Calculated properties

SrCr$_2$P$_2$ (space group I4/mmm, tetragonal) by r²SCAN → magnetization M 0.00 μB/atom
Ni$_2$CoNpO$_8$ (space group Cmmm, orthorhombic) by r2SCAN+U → magnetization M 0.36 μB/atom
VSb$_2$F$_8$ (space group C2/c, monoclinic) by r2SCAN+U → magnetization M 0.27 μB/atom
LiUTa2N4 (space group P2/m) by r²SCAN → magnetization M 0.00 μB/atom
Ba$_3$Pu$_2$MoO$_9$ (space group Pc, monoclinic) by r2SCAN+U → magnetization M 0.40 μB/atom
Ba$_4$YNb$_3$O$_{12}$ (space group Im$\bar{3}$m, cubic) by r²SCAN → magnetization M 0.09 μB/atom
CaMnAl$_{11}$ (space group C2/m, monoclinic) by r²SCAN → magnetization M 0.00 μB/atom
K$_4$NaNp$_3$O$_8$ (space group R$\bar{3}$m, rhombohedral) by r2SCAN+U → magnetization M 0.62 μB/atom
Ti$_2$MnNiPd$_2$Al$_2$ (space group P$\bar{4}$m2, tetragonal) by r²SCAN → magnetization M 0.00 μB/atom
Cs3Rb2NpF9 (space group P-3m1) by r²SCAN → magnetization M 0.00 μB/atom
TiV$_5$W$_2$ (space group I4/mmm, tetragonal) by r²SCAN → magnetization M 0.30 μB/atom
RbNaPuO$_3$ (space group P2$_1$/m, monoclinic) by r²SCAN → magnetization M 0.00 μB/atom
VFe$_6$Sn (space group P4/mmm, tetragonal) by r²SCAN → magnetization M 1.64 μB/atom
Pb2MnPaS5 (space group Cmc21) by r²SCAN → magnetization M 0.11 μB/atom
La$_2$EuRhPt$_2$Pb$_3$ (space group Amm2, orthorhombic) by r²SCAN → magnetization M 0.00 μB/atom
TlAgHgCl$_5$ (space group C2/c, monoclinic) by r2SCAN+rVV10 → magnetization M 0.00 μB/atom
TiCrFe (space group Amm2) by r²SCAN → magnetization M 0.48 μB/atom
GdYB8 (space group Cmmm) by r²SCAN → magnetization M 0.00 μB/atom
CaNiF$_4$ (space group C2/c, monoclinic) by r2SCAN+U → magnetization M 0.00 μB/atom
CsIn2PuI6 (space group P1) by r2SCAN+rVV10 → magnetization M 0.00 μB/atom
K$_2$VTe$_3$O$_{12}$ (space group R$\bar{3}$m, rhombohedral) by r²SCAN → magnetization M 0.00 μB/atom
YCo$_2$Zn$_9$ (space group I4$_1$/amd, tetragonal) by r²SCAN → magnetization M 0.00 μB/atom
CsGdS$_4$ (space group P4/nbm, tetragonal) by r2SCAN+rVV10 → magnetization M 0.00 μB/atom
Ba5Al (space group P4/mmm) by r²SCAN → magnetization M 0.00 μB/atom